DFT results

IGZO in No. 10, defect pair of antisite Ga on the Zn sublattice and a N dopant on an O site, modeled as an ordered alloy by HSE06 hybrid DFT -> transition level above valence band (+1/0) 1.38 eV, transition level below conduction band (+1/0) 1.61 eV